DFT results

| formula | space group | case | functional | theoretical bandgap [eV] |
|---|---|---|---|---|
| La2AuZnSi2 | P-6m2 | (11-20) surface, 6.4 Å film | DFT-HSE06 | 0.00 |
| palladium nickel nitride Pd2Ni6N | No. 225 | (111) face, 16.9 Å thin film | DFT-PBEsol | 0.00 |